Relaxed structures from a DFT study of vanadium (V, which isn't a vacancy) on Al's site in LaAlO3 (R-3c)

They can include metastable forms and reference structures, such as a clean host or a free molecule. Learned potentials proposed many of the starting structures, and made any amorphous part.

A periodic cell (Al31La32O96V, charge -1, net moment 3 μB), relaxed in HSE06:
160
Lattice="0 0 -13.1112 0 -12.3987 4.3704 -10.7376 6.1994 4.3704" pbc="T T T"
La 0.001 0 -9.879
La 0.001 -9.308 -9.818
O -1.247 -7.131 -9.83
La -2.674 -4.652 -9.835
O -0.18 -4.651 -9.832
O -3.925 -2.515 -9.825
O -1.237 -2.168 -9.834
La -5.374 0.005 -9.83
O -2.909 -0.018 -9.784
La -8.062 4.654 -9.818
Al -8.048 1.544 -8.737
Al -2.688 1.547 -8.737
O -1.443 -8.682 -7.655
O -1.446 -3.714 -7.659
O -6.802 0.585 -7.66
O -2.495 -6.2 -7.642
La -0.004 -6.192 -7.646
O -4.134 -4.055 -7.646
O -5.16 -1.552 -7.646
La -2.675 -1.545 -7.648
O -1.436 0.619 -7.642
O -4.124 0.954 -7.629
O -7.825 3.06 -7.618
O -9.435 5.152 -7.579
Al -8.023 -4.64 -6.576
Al -2.684 -4.649 -6.556
Al -5.368 0 -6.555
Al 0 0 -6.556
Al -8.03 4.628 -6.535
O -1.257 -10.239 -5.459
O -3.936 -9.914 -5.462
La -2.691 -7.756 -5.464
O -5.551 -7.75 -5.464
O -0.214 -7.739 -5.459
O -9.176 -5.591 -5.525
O -6.56 -5.244 -5.494
O -1.234 -5.242 -5.466
O -8.236 -3.091 -5.456
La -5.364 -3.092 -5.465
O -2.887 -3.091 -5.487
La 0.001 -3.088 -5.463
O -6.613 -0.939 -5.465
O -1.252 -0.931 -5.465
O -9.297 -0.611 -5.468
O -3.936 -0.605 -5.457
La -8.054 1.542 -5.46
La -2.675 1.544 -5.463
O -5.575 1.552 -5.465
O -3.905 -5.595 -5.447
O -9.264 3.689 -5.409
Al -5.361 -6.198 -4.374
Al 0 -6.199 -4.37
Al -2.684 -1.554 -4.375
Al -8.05 -1.543 -4.367
Al -10.734 3.098 -4.366
Al -5.369 3.1 -4.37
La -5.36 -9.299 -3.276
O -2.496 -9.293 -3.283
La -0.001 -9.31 -3.278
O -4.124 -7.141 -3.271
O -6.799 -6.811 -3.29
O -1.447 -6.794 -3.281
La -8.062 -4.655 -3.293
O -5.181 -4.652 -3.273
La -2.692 -4.652 -3.281
O -6.803 -2.485 -3.276
O -1.441 -2.531 -3.327
O -4.122 -2.17 -3.284
O -9.478 -2.107 -3.252
O -7.847 0.016 -3.289
La -5.366 -0.01 -3.276
O -2.5 -0.012 -3.277
O -4.144 2.142 -3.281
O -9.506 2.151 -3.254
O -6.817 2.506 -3.28
O -10.559 4.646 -3.271
La -8.063 4.656 -3.277
O -10.486 -4.547 -3.209
La -0.001 0 -3.232
Al -2.684 -7.75 -2.186
Al -10.731 -3.069 -2.164
Al -5.369 -3.1 -2.185
Al -0.007 -3.131 -2.206
Al -8.054 1.551 -2.184
O -0.252 -1.652 -1.161
O -0.178 -10.845 -1.099
O -3.92 -8.706 -1.09
O -1.232 -8.35 -1.116
O -6.594 -8.341 -1.089
O -8.238 -6.187 -1.093
La -5.371 -6.189 -1.094
O -2.891 -6.216 -1.081
O -1.259 -4.092 -1.119
O -6.616 -4.03 -1.087
O -3.935 -3.714 -1.094
La -8.046 -1.547 -1.09
O -5.557 -1.547 -1.097
La -2.676 -1.545 -1.077
O -9.29 0.595 -1.09
O -3.938 0.612 -1.081
O -6.614 0.942 -1.099
O -8.242 3.093 -1.087
La -5.377 3.1 -1.095
O -9.297 -3.668 -1.043
Al -0.004 -9.297 -0.004
Al -2.687 -4.657 -0.003
Al -8.054 -4.645 0.004
Al -5.377 -0.001 0.003
V 0 0 0
O -1.474 -9.889 1.038
O -5.162 -7.752 1.094
La -2.684 -7.742 1.09
O -6.802 -5.594 1.087
O -1.44 -5.589 1.097
O -9.486 -5.268 1.094
O -4.125 -5.26 1.094
O -7.851 -3.109 1.116
La -5.374 -3.107 1.095
O -2.501 -3.109 1.086
La -0.001 -3.09 1.077
O -9.503 -0.958 1.095
O -4.178 -0.956 1.123
O -6.832 -0.604 1.077
O -10.524 1.54 1.089
La -2.676 1.545 1.077
La -8.047 1.557 1.094
O -5.187 1.55 1.094
O -6.802 3.715 1.092
O -9.481 4.04 1.088
O -1.562 -0.608 1.155
Al -2.708 -10.828 2.165
Al -5.37 -6.2 2.184
Al 0 -6.199 2.185
Al -8.054 -1.551 2.186
Al -2.715 -1.56 2.206
Al -5.369 3.1 2.185
O -1.303 -11.351 3.209
O -2.913 -9.259 3.248
O -6.614 -7.154 3.259
O -9.301 -6.818 3.271
O -3.936 -6.785 3.289
La -8.063 -4.654 3.278
O -5.577 -4.647 3.275
O -9.292 -2.485 3.288
O -6.604 -2.144 3.276
La -10.733 -0.008 3.276
O -8.243 0 3.272
O -6.616 2.161 3.278
O -9.295 2.482 3.285
Al -8.05 -7.747 4.366
Al -2.689 -7.743 4.367
Al -5.369 -3.1 4.37
O -7.829 -6.182 5.414
O -4.122 -8.36 5.463
La -5.363 -6.204 5.46
O -9.5 -4.031 5.464
O -6.813 -3.685 5.454
O -10.557 -1.548 5.462
La -8.063 -1.547 5.464
O -9.49 0.932 5.46

A periodic cell (Al31La32O96V, net moment 2 μB), relaxed in HSE06:
160
Lattice="0 0 -13.1112 0 -12.3987 4.3704 -10.7376 6.1994 4.3704" pbc="T T T"
O -1.498 -0.603 -11.976
La -2.684 -4.654 -9.83
O -0.182 -4.655 -9.827
O -1.244 -2.172 -9.838
O -2.891 -0.016 -9.801
La -0.002 -0.006 -9.828
La -8.041 4.634 -9.833
Al -8.049 1.545 -8.74
Al -2.686 1.548 -8.739
O -1.437 -8.678 -7.651
O -2.498 -6.194 -7.652
O -5.17 -1.545 -7.654
O -6.8 0.605 -7.653
O -4.118 -8.361 -7.643
La -0.002 -6.191 -7.642
O -4.127 -4.04 -7.643
O -6.807 -3.692 -7.648
O -1.439 -3.709 -7.649
La -2.682 -1.549 -7.646
O -1.433 0.621 -7.644
O -9.484 0.933 -7.643
O -4.119 0.951 -7.632
O -7.846 3.084 -7.641
O -9.473 5.197 -7.611
Al -2.684 -4.649 -6.555
Al -5.368 0 -6.555
Al 0 0 -6.556
Al -8.041 4.635 -6.543
O -1.251 -10.249 -5.473
O -3.934 -9.92 -5.468
O -5.552 -7.755 -5.456
O -0.203 -7.751 -5.451
La -2.689 -7.75 -5.461
O -3.921 -5.594 -5.457
O -6.591 -5.257 -5.482
O -1.242 -5.258 -5.467
La -10.732 -3.065 -5.47
La -5.364 -3.096 -5.467
O -2.878 -3.1 -5.466
La 0 -3.097 -5.462
O -6.618 -0.942 -5.47
O -1.25 -0.938 -5.467
O -9.305 -0.623 -5.468
O -3.935 -0.614 -5.46
La -8.051 1.543 -5.458
O -5.566 1.546 -5.455
La -2.682 1.547 -5.464
O -8.24 -3.103 -5.449
O -9.284 3.693 -5.442
Al -5.367 -6.198 -4.372
Al 0 -6.199 -4.37
Al -2.683 -1.552 -4.371
Al -8.051 -1.544 -4.369
Al -10.736 3.098 -4.366
Al -5.369 3.1 -4.37
La -5.363 -9.301 -3.274
O -2.495 -9.289 -3.293
La 0 -9.301 -3.279
O -4.125 -7.133 -3.269
O -6.811 -6.806 -3.283
O -1.441 -6.796 -3.274
La -2.689 -4.651 -3.281
O -10.507 -4.582 -3.264
La -8.037 -4.638 -3.279
O -5.187 -4.645 -3.284
O -6.801 -2.477 -3.274
O -1.437 -2.502 -3.295
O -4.117 -2.161 -3.272
O -9.482 -2.127 -3.259
O -7.856 0.016 -3.294
La -5.369 -0.003 -3.278
O -2.492 0.001 -3.281
O -9.498 2.164 -3.261
O -4.132 2.157 -3.276
O -6.811 2.503 -3.274
O -10.555 4.656 -3.286
La -8.055 4.652 -3.276
Al -2.685 -7.75 -2.186
Al -10.734 -3.08 -2.175
Al -5.369 -3.1 -2.185
Al -0.004 -3.12 -2.196
Al -8.053 1.551 -2.184
O -0.183 -10.856 -1.085
O -3.927 -8.703 -1.097
O -6.605 -8.356 -1.094
O -1.24 -8.363 -1.11
O -8.245 -6.2 -1.09
La -5.369 -6.197 -1.092
O -2.882 -6.216 -1.076
O -1.255 -4.073 -1.111
O -6.621 -4.038 -1.098
O -9.3 -3.697 -1.076
O -3.936 -3.723 -1.097
O -5.551 -1.555 -1.087
La -2.701 -1.562 -1.092
O -0.231 -1.617 -1.106
La -8.049 -1.548 -1.089
O -9.296 0.597 -1.097
O -3.927 0.607 -1.087
O -6.613 0.933 -1.101
O -8.243 3.09 -1.078
La -5.374 3.101 -1.096
Al -0.002 -9.297 -0.004
Al -2.687 -4.655 -0.002
Al -8.055 -4.648 0
Al -5.371 -0.001 0.002
V 0 0 0
O -1.453 -9.893 1.072
O -5.171 -7.745 1.085
La -2.687 -7.743 1.088
O -6.803 -5.585 1.09
O -1.432 -5.576 1.098
O -9.488 -5.261 1.096
O -4.12 -5.257 1.1
O -7.86 -3.099 1.095
La -5.373 -3.104 1.097
O -2.498 -3.097 1.079
La -0.006 -3.135 1.1
O -9.496 -0.941 1.097
O -4.147 -0.942 1.112
O -6.817 -0.605 1.087
O -10.535 1.551 1.081
La -8.049 1.55 1.091
O -5.186 1.555 1.086
O -6.804 3.721 1.098
O -9.486 4.05 1.102
Al -2.697 -10.834 2.173
Al -5.37 -6.2 2.185
Al 0 -6.199 2.185
Al -8.053 -1.55 2.185
Al -2.703 -1.557 2.199
Al -5.369 3.1 2.185
O -1.265 -11.397 3.241
O -2.892 -9.284 3.271
O -6.619 -7.15 3.262
O -1.253 -7.132 3.273
O -9.304 -6.821 3.273
O -3.938 -6.805 3.283
La -8.055 -4.651 3.275
O -5.568 -4.654 3.284
O -9.298 -2.49 3.278
O -3.931 -2.508 3.278
O -6.611 -2.159 3.273
La -10.735 -0.008 3.271
O -8.24 -0.005 3.281
La -5.372 0.001 3.28
O -6.619 2.162 3.273
O -9.3 2.478 3.28
Al -8.052 -7.747 4.369
Al -2.689 -7.745 4.369
Al -5.369 -3.1 4.37
O -7.846 -6.183 5.43
La -2.697 -10.834 5.463
La -10.736 -6.193 5.457
La -5.365 -6.2 5.461
O -9.494 -4.027 5.467
O -10.555 -1.544 5.457
La -8.054 -1.545 5.459
Al -8.035 -4.642 6.542
O -9.239 -5.597 7.606

A periodic cell (Al31La32O96V, charge +1, net moment 1 μB), relaxed in HSE06:
160
Lattice="0 0 -13.1112 0 -12.3987 4.3704 -10.7376 6.1994 4.3704" pbc="T T T"
O -1.401 -0.602 -12.039
O -0.183 -4.632 -9.857
O -2.863 0.014 -9.868
La -0.006 -9.249 -9.842
La -2.686 -4.654 -9.829
O -1.245 -2.139 -9.837
La -5.37 0.003 -9.83
La -8.017 4.61 -9.84
Al -8.048 1.543 -8.74
O -1.422 -8.698 -7.675
O -4.115 -4.054 -7.672
O -1.432 -3.723 -7.66
O -6.787 0.594 -7.677
O -1.421 0.606 -7.671
O -4.105 0.916 -7.654
O -9.472 5.208 -7.669
O -2.495 -6.214 -7.625
La 0.001 -6.194 -7.642
O -5.17 -1.568 -7.628
La -2.685 -1.552 -7.645
O -9.471 0.909 -7.646
O -7.85 3.074 -7.621
La -5.358 3.093 -7.641
Al -2.688 -4.648 -6.559
Al -5.368 -0.005 -6.558
Al 0 0 -6.556
Al -8.036 4.637 -6.542
O -1.253 -10.221 -5.47
O -3.941 -9.907 -5.452
O -5.553 -7.737 -5.481
La -2.69 -7.739 -5.457
O -0.201 -7.729 -5.479
O -3.95 -5.566 -5.461
O -8.258 -3.107 -5.467
La -5.368 -3.099 -5.468
O -2.882 -3.082 -5.494
La 0 -3.104 -5.469
O -6.633 -0.93 -5.47
O -1.258 -0.92 -5.464
La -8.052 1.545 -5.457
O -5.564 1.561 -5.487
La -2.69 1.554 -5.468
O -9.299 3.725 -5.458
O -6.646 -5.258 -5.439
O -1.261 -5.246 -5.445
O -9.321 -0.616 -5.443
O -3.946 -0.602 -5.441
Al -2.681 -10.848 -4.375
Al -5.373 -6.2 -4.368
Al 0 -6.199 -4.37
Al -8.057 -1.551 -4.368
Al -2.687 -1.553 -4.377
Al -10.734 3.103 -4.374
Al -5.369 3.1 -4.37
O -2.496 -9.311 -3.265
La 0 -9.295 -3.272
O -4.112 -7.141 -3.293
O -6.802 -6.832 -3.279
O -1.428 -6.824 -3.276
O -5.193 -4.662 -3.26
La -2.688 -4.658 -3.284
O -6.792 -2.488 -3.293
O -1.428 -2.51 -3.312
O -9.479 -2.17 -3.267
O -4.108 -2.182 -3.276
O -7.863 -0.008 -3.267
La -5.376 -0.001 -3.285
O -2.491 -0.017 -3.255
La -0.01 -0.011 -3.325
O -4.12 2.148 -3.302
O -9.484 2.156 -3.291
O -6.798 2.475 -3.278
O -10.548 4.641 -3.265
La -8.048 4.645 -3.273
O -10.512 -4.654 -3.233
La -8.011 -4.632 -3.248
Al -2.684 -7.749 -2.185
Al -10.735 -3.079 -2.17
Al -5.369 -3.1 -2.185
Al -0.003 -3.12 -2.2
Al -8.054 1.55 -2.186
O -0.189 -10.841 -1.106
O -3.94 -8.674 -1.092
O -1.254 -8.355 -1.08
O -6.618 -8.347 -1.069
O -8.247 -6.182 -1.116
La -5.362 -6.198 -1.085
O -2.875 -6.192 -1.103
La -0.001 -6.205 -1.099
O -6.629 -4.018 -1.095
O -1.258 -4.029 -1.104
O -9.31 -3.69 -1.059
O -3.946 -3.712 -1.077
La -2.727 -1.567 -1.122
La -8.049 -1.541 -1.087
O -5.544 -1.538 -1.111
O -0.226 -1.546 -1.137
O -9.31 0.624 -1.094
O -3.935 0.633 -1.091
O -6.626 0.942 -1.077
O -8.241 3.111 -1.106
La -5.379 3.107 -1.1
La -10.727 -6.189 -1.045
Al -0.003 -9.302 0.004
Al -8.05 -4.646 0.006
Al -2.681 -4.648 -0.002
Al -5.364 0.001 -0.002
V 0 0 0
Al -8.057 4.649 0.005
O -1.438 -9.924 1.087
O -5.174 -7.761 1.117
La -2.686 -7.744 1.087
O -6.792 -5.598 1.071
O -1.417 -5.583 1.073
O -9.479 -5.279 1.094
O -4.104 -5.269 1.1
O -7.855 -3.118 1.123
La -5.37 -3.101 1.097
O -2.479 -3.093 1.096
O -9.477 -0.953 1.074
O -4.092 -0.941 1.069
O -6.788 -0.633 1.091
O -10.537 1.53 1.108
La -8.047 1.54 1.087
O -5.185 1.538 1.11
O -6.797 3.708 1.081
O -9.484 4.021 1.099
Al -2.702 -10.836 2.172
Al -5.369 -6.195 2.188
Al 0 -6.199 2.185
Al -8.049 -1.552 2.189
Al -2.698 -1.56 2.197
Al -5.369 3.1 2.185
O -1.266 -11.407 3.298
O -2.888 -9.274 3.251
O -6.632 -7.115 3.283
O -1.266 -7.108 3.276
O -9.317 -6.805 3.301
O -3.95 -6.793 3.307
La -8.053 -4.648 3.274
O -5.568 -4.631 3.257
O -9.306 -2.476 3.29
O -3.938 -2.476 3.277
O -6.622 -2.146 3.301
O -8.242 0.015 3.254
O -6.63 2.187 3.277
O -9.316 2.499 3.305
Al -2.69 -7.743 4.369
Al -5.369 -3.1 4.37
La -2.721 -10.81 5.47
O -4.107 -8.387 5.464
O -7.875 -6.214 5.498
La -5.367 -6.202 5.46
O -9.492 -4.06 5.466
O -6.799 -3.723 5.464
O -10.554 -1.567 5.487
La -8.051 -1.545 5.459
La -10.731 3.05 5.472
Al -8.04 -4.64 6.544
O -9.336 -5.597 7.669

A periodic cell (Al31La32O96V, charge +2), relaxed in HSE06:
160
Lattice="0 0 -13.1112 0 -12.3987 4.3704 -10.7376 6.1994 4.3704" pbc="T T T"
O -1.243 -2.156 -9.859
La -2.691 -4.664 -9.822
O -0.172 -4.645 -9.84
O -3.935 -2.492 -9.829
La -5.376 0.002 -9.826
O -2.855 -0.004 -9.846
La 0 0 -9.757
O -6.63 2.189 -9.831
Al 0 -3.097 -8.744
Al -2.682 1.548 -8.744
O -1.418 -8.701 -7.659
O -1.437 -3.717 -7.661
O -6.797 0.626 -7.654
O -1.428 0.62 -7.652
O -9.534 5.275 -7.673
La -2.745 -10.806 -7.623
O -2.505 -6.209 -7.641
O -4.121 -4.035 -7.644
La -2.692 -1.553 -7.638
O -5.185 -1.548 -7.649
O -9.478 0.919 -7.646
O -4.111 0.93 -7.649
O -7.886 3.112 -7.649
La -5.362 3.093 -7.64
Al -2.685 -4.649 -6.555
Al -5.369 0 -6.556
Al 0 0 -6.556
Al -0.002 -9.268 -6.534
O -1.243 -10.244 -5.485
O -3.934 -9.928 -5.473
O -5.533 -7.748 -5.465
La -2.693 -7.737 -5.452
O -0.188 -7.745 -5.459
O -3.938 -5.574 -5.454
O -6.635 -5.273 -5.466
O -1.249 -5.264 -5.466
La -5.359 -3.097 -5.471
O -2.858 -3.095 -5.462
La 0 -3.108 -5.473
La -10.73 -3.026 -5.488
O -6.628 -0.937 -5.47
O -1.248 -0.927 -5.457
O -9.317 -0.639 -5.464
O -3.936 -0.616 -5.454
La -8.051 1.542 -5.456
O -5.554 1.549 -5.464
La -2.691 1.554 -5.473
O -9.306 3.727 -5.476
O -8.243 -3.125 -5.448
Al -5.372 -6.198 -4.37
Al 0 -6.199 -4.37
Al -8.056 -1.552 -4.371
Al -2.682 -1.549 -4.367
Al -5.369 3.1 -4.37
La 0 0 -3.354
O -2.503 -9.296 -3.29
La 0 -9.291 -3.268
O -4.127 -7.125 -3.268
O -6.829 -6.82 -3.292
O -1.437 -6.812 -3.277
O -10.54 -4.692 -3.306
La -2.69 -4.655 -3.285
La -7.986 -4.619 -3.253
O -5.213 -4.647 -3.28
O -6.796 -2.466 -3.272
O -1.427 -2.474 -3.262
O -9.492 -2.184 -3.279
O -4.11 -2.172 -3.271
La -10.735 0.01 -3.269
O -7.882 0.002 -3.287
La -5.384 -0.001 -3.289
O -2.49 0.001 -3.256
O -9.489 2.176 -3.276
O -4.127 2.164 -3.279
O -6.806 2.485 -3.278
La -8.047 4.645 -3.268
O -10.561 4.655 -3.284
Al -8.026 -7.763 -2.164
Al -2.684 -7.749 -2.185
Al -5.369 -3.1 -2.185
Al -8.053 1.55 -2.185
Al -2.712 1.563 -2.206
O -0.176 -10.854 -1.086
O -3.931 -8.685 -1.092
O -6.61 -8.364 -1.092
O -1.249 -8.376 -1.095
O -8.248 -6.2 -1.114
La -5.353 -6.198 -1.082
O -2.855 -6.202 -1.084
La -0.002 -6.209 -1.101
O -6.628 -4.028 -1.099
O -1.246 -4.015 -1.091
O -9.311 -3.725 -1.109
O -3.941 -3.733 -1.098
O -5.524 -1.552 -1.09
La -2.751 -1.581 -1.117
La -8.047 -1.545 -1.085
O -0.197 -1.507 -1.064
O -9.301 0.613 -1.093
O -3.909 0.621 -1.078
O -6.611 0.925 -1.103
O -8.235 3.096 -1.081
Al 0 -9.301 0.004
Al -8.055 -4.651 -0.004
Al -2.682 -4.647 0
Al -5.365 -0.001 0
V 0 0 0
Al -8.055 4.651 0.004
O -1.432 -9.926 1.105
O -5.184 -7.748 1.094
La -2.686 -7.741 1.085
O -6.802 -5.583 1.084
O -1.421 -5.56 1.093
O -9.489 -5.272 1.086
O -4.11 -5.263 1.099
La -0.007 -3.173 1.118
O -7.879 -3.104 1.091
La -5.379 -3.102 1.101
O -2.495 -3.075 1.078
O -9.489 -0.935 1.096
O -4.102 -0.926 1.095
O -6.8 -0.626 1.084
O -1.406 -0.58 1.064
O -10.55 1.545 1.088
La -8.045 1.537 1.082
O -5.205 1.549 1.095
O -6.804 3.728 1.102
O -9.495 4.045 1.114
Al -5.369 -6.2 2.186
Al 0 -6.199 2.185
Al -8.053 -1.55 2.185
Al -2.71 -1.567 2.207
Al -10.736 3.069 2.164
Al -5.369 3.1 2.185
O -1.204 -11.474 3.302
La -5.376 -9.292 3.269
O -2.852 -9.312 3.279
O -6.626 -7.129 3.279
O -1.26 -7.119 3.276
O -9.309 -6.819 3.281
O -3.94 -6.825 3.283
O -5.553 -4.652 3.278
La -8.046 -4.646 3.268
O -9.3 -2.483 3.29
O -6.617 -2.164 3.273
O -8.232 0.009 3.271
O -9.319 2.501 3.289
La -7.993 4.606 3.253
Al -2.683 -7.753 4.371
Al -5.369 -3.1 4.37
Al -8.054 1.553 4.37
O -4.108 -8.388 5.46
O -7.883 -6.196 5.476
La -5.361 -6.202 5.456
O -9.495 -4.043 5.488
O -6.803 -3.707 5.458
O -10.566 -1.555 5.47
La -8.047 -1.536 5.452
Al -8.028 -4.633 6.534
O -9.332 -5.619 7.677

A periodic cell (Al31La32O96V, charge +2), relaxed in HSE06:
160
Lattice="0 0 -13.1112 0 -12.3987 4.3704 -10.7376 6.1994 4.3704" pbc="T T T"
O -1.244 -2.154 -9.856
O -2.856 -0.001 -9.851
O -0.173 -4.642 -9.844
La -5.376 0.002 -9.827
La 0 0 -9.758
O -6.631 2.191 -9.831
Al 0 -3.097 -8.745
Al -2.682 1.548 -8.745
O -1.416 -8.704 -7.664
O -1.436 -3.719 -7.662
O -6.796 0.623 -7.658
O -1.427 0.617 -7.656
O -4.11 0.927 -7.65
O -9.532 5.272 -7.678
La -2.744 -10.806 -7.624
O -2.504 -6.211 -7.638
O -4.119 -4.038 -7.648
O -5.183 -1.551 -7.646
La -2.691 -1.554 -7.639
O -7.884 3.109 -7.646
La -5.361 3.092 -7.641
Al -2.684 -4.65 -6.556
Al -5.369 0 -6.557
Al 0 0 -6.556
Al -0.002 -9.268 -6.535
O -1.244 -10.242 -5.486
O -3.935 -9.925 -5.47
O -5.534 -7.746 -5.469
La -2.693 -7.736 -5.453
O -0.189 -7.742 -5.463
O -3.939 -5.571 -5.454
O -6.637 -5.271 -5.463
O -1.25 -5.262 -5.463
O -8.244 -3.122 -5.453
La -5.359 -3.097 -5.472
O -2.86 -3.093 -5.467
La 0 -3.108 -5.473
La -10.73 -3.026 -5.489
O -6.629 -0.934 -5.47
O -1.249 -0.925 -5.457
O -9.318 -0.636 -5.461
O -3.937 -0.614 -5.451
La -8.051 1.542 -5.456
O -5.555 1.551 -5.469
La -2.691 1.554 -5.473
O -9.307 3.729 -5.476
Al -5.372 -6.199 -4.371
Al 0 -6.2 -4.371
Al -8.056 -1.553 -4.371
Al -2.682 -1.549 -4.368
Al -5.369 3.099 -4.371
La 0 -0.001 -3.355
O -2.501 -9.299 -3.287
La 0.001 -9.292 -3.269
O -4.125 -7.128 -3.272
O -6.827 -6.823 -3.293
O -1.435 -6.815 -3.278
O -10.538 -4.695 -3.303
O -5.212 -4.65 -3.277
La -2.69 -4.655 -3.286
La -7.985 -4.619 -3.253
O -6.795 -2.469 -3.277
O -1.425 -2.477 -3.267
O -9.49 -2.187 -3.28
O -4.108 -2.174 -3.272
La -10.735 0.01 -3.27
O -7.881 -0.001 -3.284
La -5.384 -0.002 -3.289
O -2.488 -0.002 -3.253
O -9.487 2.174 -3.28
O -4.126 2.161 -3.283
O -6.805 2.483 -3.279
La -8.046 4.644 -3.269
O -10.56 4.652 -3.282
Al -8.025 -7.763 -2.165
Al -2.684 -7.75 -2.186
Al -5.368 -3.1 -2.186
Al -8.053 1.55 -2.186
Al -2.711 1.563 -2.207
O -0.177 -10.852 -1.09
O -3.932 -8.683 -1.093
O -6.612 -8.361 -1.089
O -1.25 -8.373 -1.092
O -8.249 -6.198 -1.119
La -5.353 -6.198 -1.083
O -2.856 -6.199 -1.088
La -0.002 -6.209 -1.102
O -6.629 -4.026 -1.1
O -1.247 -4.013 -1.092
O -9.312 -3.723 -1.106
O -3.942 -3.731 -1.095
La -2.751 -1.58 -1.118
La -8.047 -1.544 -1.086
O -5.526 -1.55 -1.094
O -0.199 -1.505 -1.07
O -9.302 0.615 -1.094
O -3.91 0.623 -1.079
O -6.612 0.928 -1.1
O -8.236 3.099 -1.085
Al 0 -9.302 0.003
Al -8.055 -4.651 -0.004
Al -2.682 -4.647 0
Al -5.365 -0.001 -0.001
V 0 0 -0.001
Al -8.055 4.651 0.003
O -1.431 -9.929 1.104
O -5.182 -7.751 1.097
La -2.686 -7.742 1.084
O -6.8 -5.586 1.079
O -1.419 -5.563 1.089
O -9.488 -5.275 1.085
O -4.108 -5.265 1.098
La -0.007 -3.174 1.117
O -7.878 -3.107 1.094
La -5.378 -3.103 1.1
O -2.493 -3.078 1.081
O -9.487 -0.938 1.091
O -4.1 -0.929 1.091
O -6.798 -0.628 1.083
O -1.404 -0.583 1.063
O -10.548 1.542 1.091
La -8.045 1.537 1.081
O -5.203 1.546 1.098
O -6.802 3.725 1.098
O -9.493 4.042 1.113
Al -5.369 -6.2 2.185
Al 0 -6.199 2.184
Al -8.053 -1.55 2.184
Al -2.71 -1.567 2.206
Al -10.735 3.069 2.163
Al -5.369 3.099 2.184
O -1.205 -11.471 3.306
La -5.376 -9.292 3.268
O -2.853 -9.309 3.274
O -6.627 -7.127 3.278
O -1.261 -7.116 3.276
O -9.31 -6.817 3.284
O -3.942 -6.823 3.286
La -2.691 -4.663 3.288
La -8.046 -4.646 3.267
O -5.554 -4.649 3.274
O -9.301 -2.481 3.289
O -3.936 -2.49 3.282
O -6.618 -2.162 3.276
O -8.233 0.011 3.267
O -9.321 2.504 3.292
La -7.993 4.606 3.252
Al -2.683 -7.753 4.37
Al -5.369 -3.1 4.37
Al -8.054 1.553 4.369
O -4.106 -8.391 5.459
O -7.881 -6.199 5.479
La -5.361 -6.202 5.455
O -9.493 -4.046 5.484
O -6.801 -3.71 5.458
O -10.564 -1.557 5.473
La -8.046 -1.537 5.452
O -9.476 0.917 5.464
Al -8.028 -4.633 6.534
O -9.333 -5.617 7.676
